Simulation summary

rock-salt ZrC (Fm-3m) by r2SCAN → bulk modulus B0 231 GPa; vs measured: bulk modulus = 206 GPa (298 K)
ordered PbSe0.25S0.75 (Pm-3m, cubic) by MACE-MPA-0 (machine-learned potential) → bulk modulus B0 48 GPa
Ta3Se2S2 (Cm, monoclinic) by MACE-MPA-0 (machine-learned potential) → bulk modulus B0 110 GPa
AlSb (F-43m, cubic) by PET-OMAD-S (machine-learned potential) → bulk modulus B0 47 GPa; vs measured: bulk modulus = 58.2 GPa (zincblende)
TaNb2CN2 (P3m1, trigonal) by PET-OMat-S (machine-learned potential) → bulk modulus B0 304 GPa
Au3NbSeS3 (R3m) by PBE → bulk modulus B0 35 GPa
Li (Fm-3m) by PBE → bulk modulus B0 14 GPa; vs measured: Li (phase not stated): bulk modulus = 11.6 GPa (measurement temperature between 1 and 300 K)
SnGeTi2O8 (Pmmm) by PBEsol → bulk modulus B0 217 GPa